{"formula": "rhombohedral As₃Sn₄", "sg": "R3̄m", "case": "(101̄4) facet", "xc": "r2SCAN meta-GGA", "work function Φ [eV]": 4.28}
{"formula": "trigonal N₂TiZn", "sg": "P3m1", "xc": "HSE06 hybrid DFT", "calculated minimum direct band gap [eV]": 2.49}
{"formula": "danburite (B₂CaO₈Si₂)", "case": "interstitial fluorine", "xc": "the study of a defect (r²SCAN, against HSE06's band edges)", "ΔHf of the defect at EF = E_VBM + Eg/2 in its most favorable growth limit [eV]": 0.66, "interstitial E_f at EF = Eg/2 (elemental chemical potential) [eV]": -2.33}
{"formula": "ScRh3B", "sg": "Pm-3m", "xc": "r2SCAN meta-GGA", "net spin moment [μB per atom]": 0.08}
{"formula": "monoclinic As₄Se₄", "sg": "P2₁/c", "case": "(112̄) facet", "xc": "r²SCAN+rVV10", "surface energy [J m-2]": 0.20}
{"formula": "Ba2PdCu", "sg": "R3m", "xc": "r²SCAN+rVV10", "calculated band gap Eg [eV]": 0.00}
{"formula": "hexagonal Al₆Pt₄Sm", "sg": "P6̄m2", "case": "interstitial hydrogen", "xc": "r2SCAN meta-GGA", "remark": "4f moments left out", "single-atom hydrogen binding energy in the host [eV]": -0.37, "effective volume of one added hydrogen atom [Å^3]": 2.9, "change in total cell magnetisation on addition of one hydrogen atom [μ_B]": 0.00}
{"formula": "rhombohedral C₅MoZr₄", "sg": "R3m", "case": "no spin", "xc": "r2SCAN meta-GGA", "calculated density [g cm⁻³]": 6.94, "cohesive energy (E_coh) [eV atom⁻¹]": 7.43, "DOS at EF [per eV per atom]": 0.112}
{"formula": "triclinic O₈Ti₅", "sg": "P1", "xc": "r2SCAN meta-GGA", "remark": "the magnetic order is undecided", "site magnetic moment (max.) [μ_B]": 0.08, "magnetic polarization J [T]": 0.01, "magnitude of the spin polarization at the Fermi level [%]": 1, "FM stabilisation energy against the most favourable competing order [meV per magnetic atom]": 0.0}
{"formula": "orthorhombic GeNiSb", "sg": "Pbca", "case": "(011) facet, no spin", "xc": "r²SCAN+rVV10", "work function Φ [eV]": 4.74}
{"formula": "rhombohedral Mg₃MnNi₈", "sg": "R3m", "xc": "r2SCAN meta-GGA", "G [GPa]": 73, "E-modulus [GPa]": 187}
{"formula": "Hf3TaAl2C2", "sg": "P3m1", "case": "(0001) surface", "xc": "r²SCAN+rVV10", "surface energy [J m-2]": 2.27}